First-principles data

Q: What does WC give for Ba4SSe3 in Pmmm, No. 47?
A: The theoretical band gap is 1.93 eV.

Q: What does LDA give for MgLuAlO4 in Imma, No. 74 (+2% strain along [010], no Poisson relaxation)?
A: The theoretical band gap is 2.93 eV.

Q: What does HISS give for YAl2CNO in R-3m, No. 166?
A: The theoretical band gap is 1.34 eV.

Q: What does HSE give for GaAlSTeSe in P1, No. 1?
A: The theoretical band gap is 2.94 eV.